- Si dangling bond (backed by two Si and one O) with Sb in place of the Si near the interface of SiO2 on Si0.75Ge0.25(001) strained to Si, within Si$_{0.75}$Ge$_{0.25}$, 0.8 Å from interface no. 2: HSE06 (remark: one site in one model; shallow levels aren't counted) stable charge state q for E$_{F}$ anywhere in the Si$_{0.75}$Ge$_{0.25}$ band gap 0.00 e